{"formula": "ordered Zr0.5Ti0.5O2", "sg": "I-4m2", "xc": "PBEsol+U", "volume [A^3/atom]": 12.9}
{"formula": "BiSbSeTe2", "sg": "R3m", "case": "sheet, 2 layers", "xc": "HSE06", "calculated energy band gap [eV]": 0.67}
{"formula": "HfSnS4 (hafnium tin sulfide)", "sg": "P21", "xc": "PBEsol", "minimum distance between any two atoms [Å]": 2.453}
{"formula": "SiO2 (silicon(IV) oxide)", "sg": "Pna21", "case": "(100)-oriented surface, 5.1 Å film", "xc": "r2SCAN", "remark": "doubtful: it includes the strain energy of another functional's geometry", "γ_surf [J/m²]": 0.81, "experiment": "SiO2 (amorphous): mean surface energy = 0.259 J/m² (296 K, surface in air, HF solution calorimetry)"}
{"formula": "RuIr", "sg": "P4/mmm", "case": "(110) surface, 7.6 Å film", "xc": "r2SCAN", "remark": "doubtful: it includes the strain energy of another functional's geometry", "γ_surf [J/m²]": 3.27}
{"formula": "NiCdZnSn", "sg": "P3m1", "case": "(11-20) surface, 8.4 Å film", "xc": "PBEsol", "γ_surf [J/m²]": 0.94}
{"formula": "ScH2Cl", "sg": "P6/mmm", "xc": "r2SCAN", "density of states within about 0.2 eV of the Fermi energy [states/eV per atom]": 0.063}
{"formula": "ordered InGa0.5Al0.5O3", "sg": "P-6m2", "case": "neutral Ga-on-In antisite (Ga_In), 30-atom cell", "xc": "PBE", "calculated largest energy gap near the Fermi level [eV]": 1.809, "calculated HOMO-LUMO gap [eV]": 1.809}
{"formula": "ZrS2 (zirconium disulphide)", "case": "neutral Zr vacancy (V_Zr) in a sheet, 36-atom cell", "xc": "LDA", "remark": "doubtful", "total spin moment per cell [μB]": 0.500, "maximum spin magnetic moment on a single atom [μB]": 0.045}
{"formula": "LaY5Nb2O14 (lanthanum yttrium niobium oxide)", "sg": "C2/m", "xc": "PBE", "remark": "doubtful: it includes the strain energy of another functional's geometry", "mixing enthalpy with respect to Cmcm La3NbO7 and Cmcm Y3NbO7 [meV per atom]": -16.91}
{"formula": "GaTe", "sg": "R3m", "case": "sheet, 2 layers", "xc": "PBE+D3(BJ)", "average distance from each atom to its closest neighbor [Å]": 2.562, "thickness d from the bottommost to the topmost atom [Å]": 13.33, "average interlayer distance d [Å]": 8.322}
{"formula": "face-centered cubic palladium(110) slab", "case": "11.0 Å film", "xc": "vdW-DF-C09", "remark": "doubtful: it includes the strain energy of another functional's geometry", "γ_surf [J/m²]": 2.33, "experiment": "Pd (fcc, Fm-3m): mean surface energy = 2.1 J/m²"}
{"formula": "CsBSe3", "sg": "P21/c", "xc": "PBE", "calculated energy band gap [eV]": 1.65}
{"formula": "Ca3ZnO4", "sg": "P-43m", "xc": "r2SCAN", "remark": "doubtful", "hole conductivity effective mass (directional harmonic mean) [m_0]": 7.193}
{"formula": "PtGe2 (platinum digermanide)", "case": "thin film exposing the (100) face, about 12 Å thick, with Al for the outermost Ge", "xc": "LDA", "workfunction [eV]": 4.47}
{"formula": "HfPdSi (hafnium palladium silicide)", "sg": "Pnma", "case": "(010)-oriented surface, 7.7 Å film", "xc": "r2SCAN+rVV10", "workfunction [eV]": 4.48}
{"formula": "CdZnCl4", "sg": "C2/m", "xc": "HSE06@PBE", "calculated energy band gap [eV]": 4.99}
{"formula": "ordered In0.25Ga0.25Al0.5N", "sg": "P3m1", "case": "substitutional Mg impurity at the Ga site (Mg_Ga), 1 in 4", "xc": "PBEsol", "unit-cell parameter a [Å]": 3.226, "c [Å]": 10.62, "average distance from the dopant site to its 4 nearest neighbors [Å]": 2.049, "per-atom volume change ΔV/V0 [%]": 0.675}
{"formula": "ordered W0.5Mo0.5O2", "sg": "P-6m2", "case": "neutral Mo-on-W antisite (Mo_W), 24-atom cell", "xc": "LDA", "calculated largest energy gap near the Fermi level [eV]": 0.475, "calculated HOMO-LUMO gap [eV]": 0.475}
{"formula": "WNbN2Cl2", "sg": "Cm", "case": "nanosheet, 1 layer", "xc": "PBE+D3(BJ)", "energy of cleavage [J/m²]": 0.57}
{"formula": "ordered GaTe0.5Se0.5", "sg": "P-3m1", "case": "nanosheet, 1 layer", "xc": "PBE+D3(BJ)", "energy of cleavage [J/m²]": 0.32}
{"formula": "Ga2AlAs3 (gallium aluminum arsenide)", "sg": "Imm2", "xc": "PBEsol", "E_f [eV per atom]": -0.35}
{"formula": "W2SeTe3", "sg": "C2/m", "case": "sheet, 1 layer", "xc": "GLLB-SC", "hole conductivity effective mass (directional harmonic mean) [m_0]": 0.443}
{"formula": "AlN (aluminium nitride)", "sg": "Fm-3m", "case": "(001)-oriented surface, 10.1 Å film", "xc": "HSE06+D3(BJ)", "calculated energy band gap [eV]": 4.34, "experiment": "bulk AlN (2H, P63mc): band gap = 6.2 eV (300 K)"}